Formula & System & Theory & Remark & Result \\
\hline
metathesis reaction BBr(CH₂CH₃)₂ + Zn(C₂H₅)₂ → B(CH₂CH₃)₃ + Zn(C₂H₅)Br in the gas phase & - & transition-state theory with Eckart tunneling on r²SCAN-D4//ωB97X-D3(BJ) & not checked against measurements; overstated, as the saddle lies below the reactants & log₁₀ of the second-order rate constant (cm³ molecule⁻¹ s⁻¹) in the infinite-pressure limit at 100 °C -16.3; log₁₀ of the second-order rate constant (cm³ molecule⁻¹ s⁻¹) in the infinite-pressure limit at 200 °C -16.3; log₁₀ of the second-order rate constant (cm³ molecule⁻¹ s⁻¹) in the infinite-pressure limit at 300 °C -16.3; log₁₀ of the second-order rate constant (cm³ molecule⁻¹ s⁻¹) in the infinite-pressure limit at 400 °C -16.2 \\
protonolysis reaction TiF₄(g) + HBr(g) → TiBrF₃(g) + HF(g) & - & transition-state theory with Eckart tunneling on r²SCAN-D4//ωB97X-D3(BJ) & the same calculation in ωB97M-V missed its lab check on rates & log₁₀ of the second-order rate constant (cm³ molecule⁻¹ s⁻¹) in the infinite-pressure limit at 100 °C -18.1; log₁₀ of the second-order rate constant (cm³ molecule⁻¹ s⁻¹) in the infinite-pressure limit at 200 °C -16.9; log₁₀ of the second-order rate constant (cm³ molecule⁻¹ s⁻¹) in the infinite-pressure limit at 300 °C -16.1; log₁₀ of the second-order rate constant (cm³ molecule⁻¹ s⁻¹) in the infinite-pressure limit at 400 °C -15.6 \\
gas-phase ligand exchange Ru(EtCp)(dmpd) + AlCl3 → Ru(dmpd)Cl + Al(EtCp)Cl2 & dmpd: 2,4-dimethylpentadienyl & transition-state theory with Eckart tunneling on r²SCAN-D4//ωB97X-D3(BJ) & not checked against measurements; in ωB97M-V at 300 °C it's limited by the products' separation, so only an upper bound; a lower saddle may exist; the pair may be trapped as a complex & log₁₀ of the second-order rate constant (cm³ molecule⁻¹ s⁻¹) in the infinite-pressure limit at 100 °C -33.2; log₁₀ of the second-order rate constant (cm³ molecule⁻¹ s⁻¹) in the infinite-pressure limit at 200 °C -27.8; log₁₀ of the second-order rate constant (cm³ molecule⁻¹ s⁻¹) in the infinite-pressure limit at 300 °C -24.3; log₁₀ of the second-order rate constant (cm³ molecule⁻¹ s⁻¹) in the infinite-pressure limit at 400 °C -21.9 \\
protonolysis reaction SiBr₂I₂(g) + HI(g) → SiBrI₃(g) + HBr(g) & - & transition-state theory with Eckart tunneling on ωB97M-V//ωB97X-D3(BJ) & this method missed its lab check on rates & log₁₀ of the second-order rate constant (cm³ molecule⁻¹ s⁻¹) in the infinite-pressure limit at 100 °C -38.8; log₁₀ of the second-order rate constant (cm³ molecule⁻¹ s⁻¹) in the infinite-pressure limit at 200 °C -33.4; log₁₀ of the second-order rate constant (cm³ molecule⁻¹ s⁻¹) in the infinite-pressure limit at 300 °C -29.9; log₁₀ of the second-order rate constant (cm³ molecule⁻¹ s⁻¹) in the infinite-pressure limit at 400 °C -27.4 \\
the gas-phase abstraction Pt(MeCp)(CH3)3 + CF3 → Pt(cyclo[C(CH2)CHCHCHCH])(CH3)3 + CHF3 & - & transition-state theory with Eckart tunneling on r²SCAN-D4//ωB97X-D3(BJ) & not checked against measurements & log₁₀ of the second-order rate constant (cm³ molecule⁻¹ s⁻¹) in the infinite-pressure limit at 100 °C -15.3; log₁₀ of the second-order rate constant (cm³ molecule⁻¹ s⁻¹) in the infinite-pressure limit at 200 °C -15.1; log₁₀ of the second-order rate constant (cm³ molecule⁻¹ s⁻¹) in the infinite-pressure limit at 300 °C -15.0; log₁₀ of the second-order rate constant (cm³ molecule⁻¹ s⁻¹) in the infinite-pressure limit at 400 °C -14.9 \\
protonolysis reaction BBr₃(g) + HN(CH₃)₂(g) → BBr₂N(CH₃)₂(g) + HBr(g) & - & transition-state theory with Eckart tunneling on ωB97M-V//ωB97X-D3(BJ) & this method missed its lab check on rates; overstated, as the saddle lies below the reactants & log₁₀ of the second-order rate constant (cm³ molecule⁻¹ s⁻¹) in the infinite-pressure limit at 100 °C -11.3; log₁₀ of the second-order rate constant (cm³ molecule⁻¹ s⁻¹) in the infinite-pressure limit at 200 °C -12.1; log₁₀ of the second-order rate constant (cm³ molecule⁻¹ s⁻¹) in the infinite-pressure limit at 300 °C -12.5; log₁₀ of the second-order rate constant (cm³ molecule⁻¹ s⁻¹) in the infinite-pressure limit at 400 °C -12.8 \\
gas-phase silylation reaction MoOCl₃ + Si₂Cl₆ → MoO(SiCl₃)Cl₂ + SiCl₄ & - & transition-state theory with Eckart tunneling on PW6B95-D3(BJ)//ωB97X-D3(BJ) & not checked against measurements & log₁₀ of the second-order rate constant (cm³ molecule⁻¹ s⁻¹) in the infinite-pressure limit at 100 °C -37.7; log₁₀ of the second-order rate constant (cm³ molecule⁻¹ s⁻¹) in the infinite-pressure limit at 200 °C -33.2; log₁₀ of the second-order rate constant (cm³ molecule⁻¹ s⁻¹) in the infinite-pressure limit at 300 °C -30.2; log₁₀ of the second-order rate constant (cm³ molecule⁻¹ s⁻¹) in the infinite-pressure limit at 400 °C -28.1 \\
gas-phase protolysis Sc(MeCp)3 + N2H4 → Sc(NH2NH)(MeCp)2 + MeCpH & MeCpH: 1-methylcyclopentadiene & transition-state theory with Eckart tunneling on PBE0-D3(BJ)//ωB97X-D3(BJ) & the same calculation in ωB97M-V missed its lab check on rates & log₁₀ of the second-order rate constant (cm³ molecule⁻¹ s⁻¹) in the infinite-pressure limit at 100 °C -16.7; log₁₀ of the second-order rate constant (cm³ molecule⁻¹ s⁻¹) in the infinite-pressure limit at 200 °C -16.4; log₁₀ of the second-order rate constant (cm³ molecule⁻¹ s⁻¹) in the infinite-pressure limit at 300 °C -16.1; log₁₀ of the second-order rate constant (cm³ molecule⁻¹ s⁻¹) in the infinite-pressure limit at 400 °C -15.8 \\
protonolysis reaction TiCl₄(g) + CH₃CH₂OH(g) → Ti(CH₃CH₂O)Cl₃(g) + HCl(g) & - & transition-state theory with Eckart tunneling on PBE0-D3(BJ)//ωB97X-D3(BJ) & the same calculation in ωB97M-V missed its lab check on rates & log₁₀ of the second-order rate constant (cm³ molecule⁻¹ s⁻¹) in the infinite-pressure limit at 100 °C -15.7; log₁₀ of the second-order rate constant (cm³ molecule⁻¹ s⁻¹) in the infinite-pressure limit at 200 °C -15.4; log₁₀ of the second-order rate constant (cm³ molecule⁻¹ s⁻¹) in the infinite-pressure limit at 300 °C -15.2; log₁₀ of the second-order rate constant (cm³ molecule⁻¹ s⁻¹) in the infinite-pressure limit at 400 °C -15.0 \\
protonolysis reaction SiHCl(OCH₃)₂(g) + CH₃OH(g) → SiH(OCH₃)₃(g) + HCl(g) & - & transition-state theory with Eckart tunneling on ωB97M-V//ωB97X-D3(BJ) & this method missed its lab check on rates & log₁₀ of the second-order rate constant (cm³ molecule⁻¹ s⁻¹) in the infinite-pressure limit at 100 °C -22.2; log₁₀ of the second-order rate constant (cm³ molecule⁻¹ s⁻¹) in the infinite-pressure limit at 200 °C -20.7; log₁₀ of the second-order rate constant (cm³ molecule⁻¹ s⁻¹) in the infinite-pressure limit at 300 °C -19.7; log₁₀ of the second-order rate constant (cm³ molecule⁻¹ s⁻¹) in the infinite-pressure limit at 400 °C -19.0 \\
formation of SiH₃N(CH₂)(CH₃) and CHF₃ from SiH₃N(CH₃)₂ and CF₃ via gas-phase abstraction & - & transition-state theory with Eckart tunneling on r²SCAN-D4//ωB97X-D3(BJ) & - & log₁₀ of the second-order rate constant (cm³ molecule⁻¹ s⁻¹) in the infinite-pressure limit at 100 °C -13.6; log₁₀ of the second-order rate constant (cm³ molecule⁻¹ s⁻¹) in the infinite-pressure limit at 200 °C -13.7; log₁₀ of the second-order rate constant (cm³ molecule⁻¹ s⁻¹) in the infinite-pressure limit at 300 °C -13.7; log₁₀ of the second-order rate constant (cm³ molecule⁻¹ s⁻¹) in the infinite-pressure limit at 400 °C -13.7 \\
gas-phase silylation Sc(Me-amd)Cp2 + SiH4 → Sc(SiH3)Cp2 + HMe-amd & HMe-amd: N,N'-dimethylacetamidine, Me-amd: N,N'-dimethylacetamidinate & transition-state theory with Eckart tunneling on ωB97M-V//ωB97X-D3(BJ) & not checked against measurements & log₁₀ of the second-order rate constant (cm³ molecule⁻¹ s⁻¹) in the infinite-pressure limit at 100 °C -32.8; log₁₀ of the second-order rate constant (cm³ molecule⁻¹ s⁻¹) in the infinite-pressure limit at 200 °C -28.8; log₁₀ of the second-order rate constant (cm³ molecule⁻¹ s⁻¹) in the infinite-pressure limit at 300 °C -26.2; log₁₀ of the second-order rate constant (cm³ molecule⁻¹ s⁻¹) in the infinite-pressure limit at 400 °C -24.3 \\
protonolysis reaction Ir(OH)₂F₄(g) + H₂O(g) → Ir(OH)₃F₃(g) + HF(g) & - & transition-state theory with Eckart tunneling on CCSD(T)//ωB97X-D3(BJ) & the same calculation in ωB97M-V missed its lab check on rates; strong spin-orbit coupling is left out; its basis overbinds saddles with such heavy atoms, so the barrier is probably too low & log₁₀ of the second-order rate constant (cm³ molecule⁻¹ s⁻¹) in the infinite-pressure limit at 100 °C -35.3; log₁₀ of the second-order rate constant (cm³ molecule⁻¹ s⁻¹) in the infinite-pressure limit at 200 °C -30.5; log₁₀ of the second-order rate constant (cm³ molecule⁻¹ s⁻¹) in the infinite-pressure limit at 300 °C -27.3; log₁₀ of the second-order rate constant (cm³ molecule⁻¹ s⁻¹) in the infinite-pressure limit at 400 °C -25.1 \\
gas-phase protolysis TaH2Cp2F + HF → TaHCp2F2 + H2 & - & transition-state theory with Eckart tunneling on ωB97M-V//ωB97X-D3(BJ) & this method missed its lab check on rates & log₁₀ of the second-order rate constant (cm³ molecule⁻¹ s⁻¹) in the infinite-pressure limit at 100 °C -20.5; log₁₀ of the second-order rate constant (cm³ molecule⁻¹ s⁻¹) in the infinite-pressure limit at 200 °C -19.0; log₁₀ of the second-order rate constant (cm³ molecule⁻¹ s⁻¹) in the infinite-pressure limit at 300 °C -17.9; log₁₀ of the second-order rate constant (cm³ molecule⁻¹ s⁻¹) in the infinite-pressure limit at 400 °C -17.2 \\
the gas-phase protolysis PtF6 + (CH3)3CNH2 → Pt((CH3)3CNH)F5 + HF & - & transition-state theory with Eckart tunneling on PBE0-D3(BJ)//ωB97X-D3(BJ) & the same calculation in ωB97M-V missed its lab check on rates; in ωB97M-V at 300 °C it's limited by collisions, so only an upper bound; overstated, as the saddle lies below the reactants; strong spin-orbit coupling is left out & log₁₀ of the second-order rate constant (cm³ molecule⁻¹ s⁻¹) in the infinite-pressure limit at 100 °C -9.5; log₁₀ of the second-order rate constant (cm³ molecule⁻¹ s⁻¹) in the infinite-pressure limit at 200 °C -9.5; log₁₀ of the second-order rate constant (cm³ molecule⁻¹ s⁻¹) in the infinite-pressure limit at 300 °C -9.4; log₁₀ of the second-order rate constant (cm³ molecule⁻¹ s⁻¹) in the infinite-pressure limit at 400 °C -9.4 \\
the gas-phase reaction CoCp(CO)2 + SiCl(OSiH3)3 → CoCl(CO)2 + Si(OSiH3)3(cyclo[CHCHCHCHCH]) & second reactant: a molecular model of a chloride; surface modeled: silica & transition-state theory with Eckart tunneling on PBE0-D3(BJ)//ωB97X-D3(BJ) & not checked against measurements; needs a change of spin, so may be far slower; another path, which needs no crossing of spins, may set the rate & log10(k∞/cm³ molecule⁻¹ s⁻¹) at 100 °C on the triplet surface -36.1; log10(k∞/cm³ molecule⁻¹ s⁻¹) at 200 °C on the triplet surface -31.9; log10(k∞/cm³ molecule⁻¹ s⁻¹) at 300 °C on the triplet surface -29.0; log10(k∞/cm³ molecule⁻¹ s⁻¹) at 400 °C on the triplet surface -27.0 \\